Simulation summary

## P substituted at the W position in non-crystalline W2C, averaged over the different sites
r2SCAN results
remark: not checked against measurements; a learned potential made the glass; some hops end in hardly any well; only 2 sites gave a value; sites were chosen for an easy hop of the host's atom
barrier to jump into a neighbouring W vacancy: 0.78 eV
vacancy-hop activation energy relative to W self-diffusion (migration barrier difference minus binding energy): 0.84 eV